P trapped at a vacancy of Pt in PtAl2 (Fm-3m) (P next to 8 Al) was studied in RPBE on rescaled r2SCAN geometries (remark: not checked against measurements; the lowest interstitial has a host atom off its site, which may take a high barrier to reach; in the undisturbed crystal it would dissolve less, bind to vacancies much more strongly and perhaps move faster), where its binding energy Eb between the vacancy and the P interstitial (zero-point vibrations omitted, positive if binding is favourable) equals 2.47 eV and its energy released when the vacancy captures an interstitial P atom (positive if exothermic, with r²SCAN zero-point correction) equals 2.47 eV.
Within RPBE on rescaled r2SCAN geometries, phosphorus trapped by the titanium vacancy in tetragonal titanium trialuminide (I4/mmm) (P coordinated by 3 Ti and 9 Al, one Al displaced from its lattice site onto the Ti sublattice) (remark: not checked against measurements) is found to have a binding energy Eb between the vacancy and the P interstitial (zero-point vibrations omitted, positive if binding is favourable) of 2.15 eV and an energy released when the vacancy captures an interstitial P atom (positive if exothermic, with r²SCAN zero-point correction) of 2.16 eV.
Within RPBE on rescaled r2SCAN geometries, P trapped at a vacancy of Al in TiAlN2 (I41/amd) (P next to 3 N, one Ti atom moved from its own site to a site of Al) (remark: not checked against measurements; the small cell strains the interstitial, raising its energy; the lone vacancy reconstructs, with one Ti atom moved from its own site to a site of Al) is found to have a binding energy Eb between the vacancy and the P interstitial (zero-point vibrations omitted, positive if binding is favourable) of 3.45 eV and an energy released when the vacancy captures an interstitial P atom (positive if exothermic, with r²SCAN zero-point correction) of 3.46 eV.
Within PBEsol on rescaled r2SCAN geometries, phosphorus trapped by the silicon vacancy in cubic cobalt disilicide (Fm-3m) (P coordinated by 4 Co and 6 Si) (remark: not checked against measurements) is found to have a binding energy Eb between the vacancy and the P interstitial (zero-point vibrations omitted, positive if binding is favourable) of 3.50 eV and an energy released when the vacancy captures an interstitial P atom (positive if exothermic, with r²SCAN zero-point correction) of 3.50 eV.
Phosphorus trapped by the rhodium vacancy in cubic rhodium aluminide (Pm-3m) (P coordinated by 8 Al and 6 Rh) was studied in PBEsol on rescaled r2SCAN geometries (remark: not checked against measurements; the small cell strains the interstitial, raising its energy), where its binding energy Eb between the vacancy and the P interstitial (zero-point vibrations omitted, positive if binding is favourable) equals 4.07 eV and its energy released when the vacancy captures an interstitial P atom (positive if exothermic, with r²SCAN zero-point correction) equals 4.11 eV.